{"compound": "trigonal Ta4MoSi3C8", "space_group": "#156", "system": "Vac_C^{0} (site 1 of 8), 48-atom simulation cell, with respect to the elemental phases", "method": "HSE", "remark": "doubtful: it includes the strain energy of another functional's geometry", "formation energy [eV]": 2.16}
{"compound": "rhombohedral Mg3CdZn2S6", "space_group": "#160", "system": "O_S (site 5 of 6), 1-in-18 replacement", "method": "HSE", "remark": "doubtful: it includes the strain energy of another functional's geometry", "substitution energy [eV]": -0.81}
{"compound": "Mg4PdBi", "system": "(001) slab, with a thickness of about 10 Å, orientation given in the ordered crystal's own axes", "method": "HSE", "remark": "doubtful: this k-mesh is coarse for a metal", "work function [eV]": 3.70}
{"compound": "rhombohedral LaYAsSb", "space_group": "#160", "system": "Y_La^{0}, 28-atom simulation cell, with respect to the elemental phases", "method": "r2SCAN+SOC", "remark": "doubtful: it includes the strain energy of another functional's geometry", "formation energy [eV]": 0.24}
{"compound": "Fe6Co", "system": "(11-20) slab, approx. thickness: 10 Å, orientation: {321} (parent cubic basis), substitution: Mn for outermost Fe", "method": "DFT-LDA", "work function [eV]": 4.28}
{"compound": "Na2Li2PbSb2", "system": "(10-11) film, about 8 Å thick (on the ordered crystal's own axes), with In for the outermost Li", "method": "HSEsol", "computed band gap [eV]": 0.83}
{"compound": "CuNb2O6", "system": "(100) slab, ≈11-Å-thick layer with the outermost O substituted by Se, indices in the ordered crystal's lattice basis", "method": "GGA-PBEsol", "remark": "doubtful", "largest spin moment on one atom [μB]": 0.425}
{"compound": "tetragonal ThNiSi", "space_group": "#109", "method": "GGA-PBEsol", "density of states within about 0.2 eV of the Fermi level [states/eV per atom]": 0.906}
{"compound": "trigonal Mg2LaAs2", "space_group": "#164", "system": "(10-11) surface plane, film thickness 10.0 Å", "method": "HSE", "computed band gap [eV]": 0.00}
{"compound": "CsCl-type CoSi", "system": "Al_Co, 1-in-16 replacement", "method": "r2SCAN+rVV10", "substitution energy [eV]": 3.61}
{"compound": "orthorhombic LaO2", "space_group": "#71", "system": "(0 1 0) surface plane, film thickness 13.2 Å", "method": "HSE12+SOC", "computed smallest direct gap [eV]": 5.171}
{"compound": "tetragonal ordered Ti0.5Zr1.5Pd", "space_group": "#99", "method": "PET-OMAD-S (machine-learned potential)", "shear modulus (Hill average) [GPa]": 30.87, "Young's modulus (Hill average) [GPa]": 85.62, "elastic constant C11 [GPa]": 174.2, "elastic constant C12 [GPa]": 80.90, "elastic constant C13 [GPa]": 122.8, "elastic constant C33 [GPa]": 131.5}
{"compound": "SrPdAuSi2", "space_group": "I-4m2", "system": "In substituting for Si, 1 in 10", "method": "r²SCAN", "lattice constant a [Å]": 4.433, "lattice constant c [Å]": 10.02, "mean distance from the doped site to its 5 nearest neighbours [Å]": 2.788, "change in volume per atom [%]": 3.098}
{"compound": "tetragonal Ba2RhPdGa", "space_group": "#129", "system": "(1 0 1) surface plane, film thickness 8.5 Å", "method": "HSE12", "work function [eV]": 2.73}
{"compound": "Ni2AgIn2", "space_group": "P3m1", "system": "(11-20) surface, 6.4 Å film", "method": "DFT-LDA", "computed band gap [eV]": 0.00}
{"compound": "cubic Mg2Pt6B", "space_group": "#225", "system": "Mg_Pt^{0}, simulation box of 36 atoms", "method": "SCAN+rVV10", "density of states within about 0.4 eV of the Fermi level [states/eV per atom]": 0.320}
{"compound": "SrScCuSSe2", "space_group": "Cmcm", "system": "(110) surface, 3.7 Å film", "method": "HSE", "electron affinity [eV]": 3.35}
{"compound": "tetragonal V2Cr3", "space_group": "#139", "system": "Ta_V, 1-in-10 replacement", "method": "r²SCAN", "density of states within about 0.4 eV of the Fermi level [states/eV per atom]": 0.749}
{"compound": "4H(a)-TaSe2", "system": "P_Se (site 1 of 4), 1-in-24 replacement", "method": "HSE06+D3(BJ)", "remark": "doubtful: it includes the strain energy of another functional's geometry", "substitution energy [eV]": 1.55}
{"compound": "monoclinic Mg2C3", "space_group": "#12", "system": "Ag_Mg, 1-in-24 replacement", "method": "HISS", "remark": "doubtful: the cell isn't fully relaxed", "computed widest gap near the Fermi level [eV]": 1.563, "computed gap between filled and empty levels [eV]": 0.554, "net spin moment of the cell [μB]": 1, "largest spin moment on one atom [μB]": 0.116}
{"compound": "Ba2Ca7Se3Te6", "space_group": "Cm", "method": "rev-vdW-DF2", "remark": "doubtful", "mean electron effective mass [m_e]": 0.33}
{"compound": "2H-MoS2", "space_group": "P63/mmc", "system": "Si substituting for Mo, 1 in 8", "method": "DD-RSH-CAM", "computed widest gap near the Fermi level [eV]": 0.687}
{"compound": "monoclinic La2I5", "space_group": "#11", "method": "optB88-vdW", "computed band gap [eV]": 0.00}
{"compound": "D022 NbPd3", "space_group": "#139", "system": "Ru_Pd (site 2 of 2), 1-in-27 replacement", "method": "GGA-PBEsol", "density of states within about 0.4 eV of the Fermi level [states/eV per atom]": 0.539}
{"compound": "orthorhombic Cu2ZnAlTe4", "space_group": "#42", "method": "DFT-LDA", "density of states within about 0.4 eV of the Fermi level [states/eV per atom]": 0.449}
{"compound": "tetragonal Sr2Pt4Zn3Ga", "space_group": "#115", "method": "r²SCAN", "density of states within about 0.4 eV of the Fermi level [states/eV per atom]": 0.321}
{"compound": "epsilon-Ni3N", "system": "(11-20) surface plane, film thickness 11.4 Å", "method": "HSE", "density of states within about 0.2 eV of the Fermi level [states/eV per atom]": 0.353}
{"compound": "orthorhombic Ta2NbVO10", "space_group": "#38", "method": "DD-r2SCANH", "computed widest gap near the Fermi level [eV]": 4.395, "computed gap between filled and empty levels [eV]": 4.395}
{"compound": "AlN", "system": "Pt_Al, 1-in-36 replacement", "method": "evGW0@r2SCAN", "computed gap between filled and empty levels [eV]": 2.360}
{"compound": "α-TeVO4", "space_group": "P21/c", "system": "(001) surface, 18.1 Å film", "method": "HSE", "largest spin moment on one atom [μB]": 0.818}
{"compound": "Sn2PtS4Se2", "system": "neutral Se vacancy (next to 1 Pt and 2 Sn) in a sheet, 27-atom cell, from the pure elements", "method": "r2SCAN+SOC", "remark": "doubtful: it includes the strain energy of another functional's geometry", "formation energy [eV]": 1.69}
{"compound": "monoclinic LiSbS", "space_group": "#11", "system": "(0 1 0) surface plane, film thickness 10.9 Å", "method": "r²SCAN", "work function [eV]": 4.33}